crystal & space group & method & remark & formation enthalpy [eV/atom] \\
\hline
CaMg$_{3}$Se$_{4}$ & Pm$\bar{3}$m, cubic & WC & - & -1.43 \\
Sc3RuAg2 & P4/mmm & PET-OMat-S (machine-learned potential) & - & -0.43 \\
MnIrPtAu & Pmmm & HSE & not the ground state & -0.18 \\
NaInGeO$_{4}$ & I$\bar{4}$, tetragonal & SevenNet-l3i5+D3(BJ) (machine-learned potential) & - & -1.65 \\
LaK$_2$RbBr$_6$ & #146 & rev-vdW-DF2 & - & -2.15 \\
Mg$_{2}$Sc$_{6}$BO & Fm$\bar{3}$m, cubic & r²SCAN & - & -0.78 \\
Cd$_{3}$HgZn$_{3}$Se$_{7}$ & R3m, rhombohedral & SCAN+rVV10 & doubtful: it includes the strain energy of another functional's geometry & -0.61 \\
Al$_{4}$GaNPAs$_{3}$ & Cm, monoclinic & PET-MAD-S 1.6 (machine-learned potential) & - & -0.58 \\
MgPb$_{3}$SnS$_{5}$ & R3m, rhombohedral & rVV10 & doubtful: it includes the strain energy of another functional's geometry & -0.82 \\
BaPt2BAs & I4mm & r2SCAN-L & - & -0.54 \\
InGa$_{2}$B$_{2}$Sb$_{5}$ & R3m, rhombohedral & PET-OMAD-S (machine-learned potential) & - & 0.27 \\
Ru$_{6}$ZnGaSn$_{4}$ & P6/mmm, hexagonal & GGA-PBEsol & - & 0.10 \\
ZrNbAs & I4/mmm, tetragonal & PET-OMat-S (machine-learned potential) & - & -0.83 \\
BaAg$_{2}$P$_{2}$ & I4/mmm, tetragonal & r²SCAN & - & -0.54 \\
Ba2MgIn3 & Cm & HSE & - & -0.49 \\
Sr2Zn4AlInSi2 & C2 & OFR2 & - & -0.34 \\
PbGe$_{3}$Se$_{2}$Te$_{2}$ & Cm, monoclinic & HSE & - & -0.20 \\
WTaGeSi$_{3}$ & Amm2, orthorhombic & r²SCAN & - & -0.24 \\
Pb$_{4}$HgSTe$_{4}$ & R$\bar{3}$m, rhombohedral & GGA-PBEsol & - & -0.32 \\
Au$_{2}$GeSb & R3m, rhombohedral & rev-vdW-DF2 & - & 0.02 \\
RuCu7 & P4/mmm & r2SCAN+SOC & - & 0.15 \\
Ba$_{2}$AlNbO$_{6}$ & Fm$\bar{3}$m, cubic & WC & - & -3.04 \\
Pt$_{3}$TeS$_{2}$Se$_{3}$ & P3m1, trigonal & r2SCAN+D3(BJ) & - & -0.43 \\
Ta$_{4}$WRu$_{3}$ & I4/mmm, tetragonal & HSE & doubtful: it includes the strain energy of another functional's geometry & -0.45 \\